Calculated properties

HSE06 predicts that CdZnInSbTe₂ in Cm, #8 has a theoretical energy band gap of 1.27 eV.

r²SCAN gives WC-type CrC in P-6m2 an E_f of 0.09 eV/atom.

r²SCAN gives Ca2LuS3 in P-3m1 an energy width ΔE of the transparent range above the lowest plasmon resonance of 1.93 eV, a hyperbolic bandwidth of 0.45 eV, a C*_ab of 38, a color coordinate L* of 31, an a* value of 38 and a b* (yellowness/blueness) of -6.

LDA predicts that Sc₃MgC(211) surface in Pm-3m, #221 has a γ_surf of 1.71 J/m².

r²SCAN+U+rVV10 gives Cs₃MnBr₅ in I4/mcm, #140 (remark: the magnetic order is undecided) a largest atom-resolved magnetic moment of 4.40 μ_B, a magnetic polarization J of 0.17 T and an energy advantage of parallel spin alignment over the best alternative arrangement of 0.0 meV per magnetic atom.

r²SCAN predicts that Li5SbO5 in C2/m has an energy separation to the next conduction band at the CBM of 2.35 eV, a minimum splitting between the top two valence bands near the VBM of 0.11 eV, a hole effective mass in the lightest direction of 2.92 m_e, a hole effective mass in the heaviest direction of 7.59 m_e, an energy separation between the VBM and the opposite-spin valence band edge of 0.00 eV and a splitting between the top two valence bands at the VBM of 0.22 eV.

r²SCAN gives ScRh3Ga2 in Cmmm an elastic shear modulus of 75 GPa and an E of 198 GPa.

r²SCAN gives ScHf2N3 in P63mc a volume per atom of 11.5 Å³/atom.